[rVV10] NpPd2Si2 (I4/mmm) (remark: not the ground state): net spin moment = 0.75 μB per atom
[TM] Y3MnAl3SiGe (P-6): net spin moment = 0.21 μB per atom
[DFT-r2SCAN] (10-11)-oriented Ni3Co2 surface (R-3m), 8.4 Å slab: net spin moment = 1.22 μB per atom
[DFT-r2SCAN] SmOF (Pnma): net spin moment = 1.67 μB per atom
[DFT-PBEsol] Ru5Ni3Ir3Co (Imm2): net spin moment = 0.15 μB per atom
[DFT (LDA)] (100)-oriented Ag3MnS4 surface (I-42m), 11.2 Å slab: net spin moment = 0.25 μB per atom
[r2SCAN+rVV10] (100)-oriented Pd2PtCo3 surface (C2/m), 21.9 Å slab: net spin moment = 1.19 μB per atom
[DFT-r2SCAN] Au3Hf2, (110) slab, t ≈ 7 Å, outermost Au atoms replaced with Cu: net spin moment = 0.16 μB per atom
[DFT-HSE06] Fe4LuGe2, (100) slab, t ≈ 10 Å, outermost Ge atoms replaced with Pb: net spin moment = 1.56 μB per atom
[DFT-r2SCAN] (110)-oriented CoRu3V4 surface (P4/mmm), 10.5 Å slab (remark: doubtful): net spin moment = 0.24 μB per atom
[HSE12s] ScTbGe (I4/mmm): net spin moment = 2.30 μB per atom
[vdW-DF2] diiron silicide (P4/mmm): net spin moment = 0.76 μB per atom
[TM] (110)-oriented MoZrO4 surface (I41/amd), 3.5 Å slab: net spin moment = 0.33 μB per atom
[PBEsol+SOC] (101)-oriented CuUSb2 surface (P4/nmm), 3.9 Å slab: net spin moment = 0.58 μB per atom
[EV93] NbVS4 (C2/m): net spin moment = 0.30 μB per atom
[DFT-PBEsol] SrBa, (001) slab, t ≈ 10 Å, outermost Sr atoms replaced with Eu: net spin moment = 1.84 μB per atom
[DFT-HSE06] (110)-oriented AuPd3Fe2 surface (P4/mmm), 3.9 Å slab: net spin moment = 1.31 μB per atom
[r2SCAN+rVV10] Cu3Ag2F8 (C2/m): net spin moment = 0.23 μB per atom
[DFT-r2SCAN] HfFeIrGa (F-43m), (110) surface, 6.5 Å film: net spin moment = 0.48 μB per atom
[GAM] (100)-oriented AlCo2U2 surface (P4/mbm), 14.0 Å slab (remark: doubtful): net spin moment = 0.69 μB per atom
[DFT-PBEsol] (010)-oriented Bi2Mn2Ca surface (P21/m), 6.1 Å slab (remark: not the ground state): net spin moment = 1.34 μB per atom
[DFT-PBEsol] (0001)-oriented D019 Co3Ti surface, 8.2 Å slab: net spin moment = 0.75 μB per atom
[AM05+U] U3O8 (P-31m): net spin moment = 0.18 μB per atom
[BEEF-vdW] Ir3FeRu, (001) slab, about 10 Å thick, orientation given in the ordered crystal's axes, with cobalt in place of the outermost iridium: net spin moment = 0.64 μB per atom
[DFT-r2SCAN] Mn3Pd7 (C2/m), (100) surface, 6.8 Å film (remark: not the ground state): net spin moment = 1.50 μB per atom
[DFT-r2SCAN] AuNi (P4/nmm): net spin moment = 0.34 μB per atom
[HSE06+D3] vanadium oxydifluoride (Imm2), 2D slab, number of layers: 2: net spin moment = 0.25 μB per atom
[DFT-HSE06] VRhMn2Se8 (P-1): net spin moment = 0.53 μB per atom
[DFT-HSE06] Ir2YO6 (P-31m) (remark: not the ground state): net spin moment = 0.33 μB per atom
[DFT-r2SCAN] (100)-oriented RuK2Cl4Br2 surface (I4/mmm), 10.4 Å slab: net spin moment = 0.22 μB per atom
[TASK] PdNiCo2 (Pmm2): net spin moment = 1.26 μB per atom
[DFT-PBEsol] (001)-oriented PtU surface (Cmcm), 7.9 Å slab: net spin moment = 0.74 μB per atom